Computed values

We ran r2SCAN molecular dynamics on the recoil ejection of F from the surface of (2×1)-reconstructed Si(100) surface with one H per dimer atom, to which 2.5 HF per nm² are then added (kick along the outward normal to the F atom, which has 1 F-Si bond to the surface and is outermost, 1.18 nm² cell at 0 K) (remark: this method missed its lab check on differences between elements' cohesive energies; may be off, as the trajectory didn't conserve energy well) and found that its minimum recoil energy for the F to leave as F3Si is 4.98 eV.
When the recoil ejection of SiF2(OH) from the surface of reconstructed amorphous SiO2 with free OH after addition of HF at 5.5 per nm² (kick along the outward normal to the group SiF2(OH) as a whole, which has 1 Si-O bond to the surface and whose Si lies 1.40 Å below the highest atom, 1.45 nm² cell at 0 K) is calculated with r2SCAN molecular dynamics (remark: not checked against measurements; may be off, as the trajectory didn't conserve energy well; a weaker kick sends it skimming sideways, and might free it in the end; a learned potential made the glass; the threshold for a recoil of one of its atoms alone could be quite different), the minimum recoil energy for ejection is 13.6 eV and the threshold recoil energy divided by the unrelaxed removal energy is 1.82.